First-principles data

* OH on clean Si(111)-(2×2) with adatoms and rest atoms, molecular adsorbate, areal density 0.65 nm⁻²: r2SCAN+rVV10 (remark: the gap nearly closes, so it's sensitive to the cell and method) minimum O-Si distance between adsorbate O and surface Si 1.66 angstrom, largest Δr(O–H) upon adsorption -0.011 angstrom
* Ni(acac)2 adsorbed on Ni/Si-terminated NiSi(111) precovered with 2.6 N(CH3)2 per nm², 1.54 nm² cell, acac: acetylacetonate: rev-vdW-DF2 (remark: the layer rearranges into a higher form than its reference, and a lower one may exist; an adsorbed state may be short-lived) nearest surface Si distance from adsorbate O 1.75 angstrom, nearest surface Si distance from adsorbate C 2.08 angstrom, longest C-C bond length in the adsorbate 1.52 angstrom, d_max(Ni-O) within the adsorbate 2.02 angstrom, d_max(C-O) within the adsorbate 1.47 angstrom